Calculations on a nanosheet of BiSbI₆ [P312, No. 149] (thickness 1 layer) with PBE0@PBE yield an ionisation energy of 6.99 eV.
With DFT (PBE), we obtain for a nanosheet of ordered PbTe₀.₇₅Se₀.₂₅ (remark: doubtful) an ionisation energy of 4.60 eV.
With DFT (PBEsol), we obtain for the (110) surface of chalcopyrite ZnSiP2 [I-42d] (9.5 Å film) an ionisation energy of 5.55 eV.
Calculations on the (010) surface of Ga3AlP2As2 [Cm] (3.9 Å film) with revPBE yield an ionisation energy of 5.42 eV.
Calculations on the (100) facet of gallium aluminum arsenide (GaAl₂As₃) [I4̄m2, No. 119] (thickness t = 6.0 Å) with r2SCAN+D3(BJ) yield an ionisation energy of 5.50 eV.
With r2SCAN meta-GGA, we obtain for a nanosheet of Mo₃Se₅Te [Cm, No. 8] (2-layer slab) (remark: doubtful) an ionisation energy of 4.92 eV.
With r2SCAN meta-GGA, we obtain for the ordered AlP₀.₆As₀.₄(100) surface [Imm2, No. 44] (thickness t = 5.9 Å) an ionisation energy of 5.67 eV.
Calculations on the (101̄0) facet of indium gallium aluminum nitride (In₂GaAl₃N₆) [P31m, No. 157] (thickness t = 4.9 Å) with DFT (PBE) yield an ionisation energy of 4.95 eV.
With r2SCAN+SOC, we obtain for the tetragonal WPbO₄(001) surface (thickness t = 12.3 Å) an ionisation energy of 7.67 eV.
With r2SCAN+rVV10, we obtain for a nanosheet of ordered WS₁.₅Te₀.₅ [Pmc2₁, No. 26] (thickness 1 layer) (remark: doubtful) an ionisation energy of 5.05 eV.
Calculations on the ordered GaAs₀.₅P₀.₅(010) surface [Cm, No. 8] (thickness t = 11.7 Å) with HSE06@PBE yield an ionisation energy of 5.57 eV.
With DFT (PBEsol), we obtain for a thin (101̄0)-oriented layer of aluminum arsenide (AlAs) (thickness of about 14 Å, with substitution of the outermost As by N) an ionisation energy of 4.82 eV.
With DFT (PBE), we obtain for a nanosheet of GeSb₂SeTe₃ (at an in-plane biaxial strain of +1%) (remark: doubtful) an ionisation energy of 4.55 eV.
Calculations on a nanosheet of thallium oxide (Tl₂O) [R3̄m, No. 166] (4-layer slab) with rev-vdW-DF2 yield an ionisation energy of 4.89 eV.
With DFT (PBE), we obtain for the TiBrCl(100) surface [P4/nmm, No. 129] (thickness t = 4.6 Å) an ionisation energy of 3.53 eV.
Calculations on the (112̄0) facet of magnesium cadmium telluride (MgCd₂Te₃) [P3m1, No. 156] (thickness t = 9.3 Å) with WC yield an ionisation energy of 5.53 eV.